Simulation summary

crystal & symmetry & case & theory & remark & result \\
\hline
clinoenstatite (magnesium metasilicate) & No. 14 & hole self-trapping & r²SCAN & - & trapping energy 1.08 eV; level above valence band 2.53 eV; distortion energy 1.45 eV; hopping barrier 0.43 eV \\
Sr$_4$As$_2$O & No. 139 & self-localized electron & r2SCAN+rVV10 & no self-trapped carrier was found & trapping energy 0.00 eV \\
Cu2InAlTe4 & I-42m & self-trapped electron & r2SCAN+rVV10 & no self-trapped carrier was found & trapping energy 0.00 eV \\
CuNa$_2$H$_3$ & No. 64 & self-localized electron & r²SCAN & no self-trapped carrier was found & trapping energy 0.00 eV \\
hexagonal rubidium antimonide & - & hole self-trapping & r2SCAN+rVV10 & - & trapping energy 0.02 eV \\
silver hexafluoroantimonate & No. 206 & self-localized electron & r²SCAN & - & trapping energy 0.32 eV; level below conduction band 1.78 eV; distortion energy 1.46 eV \\
CaGaO$_4$B & No. 37 & self-localized electron & r²SCAN & no self-trapped carrier was found & trapping energy 0.00 eV \\
pyrochlore lanthanum hafnate & No. 227 & hole self-trapping & r²SCAN & - & trapping energy 0.57 eV; level above valence band 1.75 eV; distortion energy 1.18 eV; hopping barrier 0.06 eV \\
ordered Ga$_{0.875}$Al$_{0.125}$Sb & No. 216 & self-localized electron & r2SCAN+rVV10 & no self-trapped carrier was found & trapping energy 0.00 eV \\
BaGeSiS$_4$ & No. 11 & self-localized electron & r2SCAN+rVV10 & - & trapping energy 0.25 eV; level below conduction band 1.43 eV; distortion energy 1.18 eV \\
BeCd$_3$S$_4$ & No. 121 & self-localized electron & r²SCAN & no self-trapped carrier was found & trapping energy 0.00 eV \\
Sc$_3$YO$_6$ & No. 11 & hole self-trapping & r²SCAN & - & trapping energy 0.32 eV; level above valence band 1.44 eV; distortion energy 1.12 eV \\
Ga$_2$GeSe & No. 122 & self-localized electron & r²SCAN & no self-trapped carrier was found & trapping energy 0.00 eV \\
fergusonite YNbO4 & C2/c & self-trapped hole & r²SCAN & - & trapping energy 0.35 eV; level above valence band 1.26 eV; distortion energy 0.91 eV \\
Bi$_3$Mg$_3$La & No. 148 & self-localized electron & r2SCAN+rVV10 & no self-trapped carrier was found & trapping energy 0.00 eV \\
Sr$_2$P$_2$S$_6$ & No. 14 & hole self-trapping & r²SCAN & - & trapping energy 0.19 eV; level above valence band 0.82 eV; distortion energy 0.63 eV \\
β-GeSe2 & P21/c & self-trapped hole & r2SCAN+rVV10 & no self-trapped carrier was found & trapping energy 0.00 eV \\
ordered AgInTe$_{0.5}$Se$_{1.5}$ & No. 5 & self-localized electron & r2SCAN+rVV10 & no self-trapped carrier was found & trapping energy 0.00 eV \\
wurtzite beryllium selenide & No. 186 & hole self-trapping & r²SCAN & no self-trapped carrier was found & trapping energy 0.00 eV \\
Ca3N2 & R-3c & self-trapped electron & r²SCAN & no self-trapped carrier was found & trapping energy 0.00 eV \\
orthorhombic scandium tungstate & - & self-localized electron & r²SCAN & - & trapping energy 0.54 eV; level below conduction band 1.84 eV; distortion energy 1.30 eV; hopping barrier 0.22 eV \\
magnesium orthotellurate & No. 146 & hole self-trapping & r²SCAN & - & trapping energy 0.99 eV; level above valence band 2.34 eV; distortion energy 1.35 eV; hopping barrier 0.31 eV \\
beta-tantalum oxynitride & No. 14 & self-localized electron & r²SCAN & no self-trapped carrier was found & trapping energy 0.00 eV \\
ordered Ga$_{0.75}$Al$_{0.25}$N & No. 8 & hole self-trapping & r²SCAN & no self-trapped carrier was found & trapping energy 0.00 eV \\